## Ba₂P (Fd-3m, no. 227)
PET-OMAD-S (machine-learned potential) results
bulk modulus: 29 GPa

## PtRh₃Ni₂Al₆ (I4mm, no. 107)
r²SCAN results
bulk modulus: 199 GPa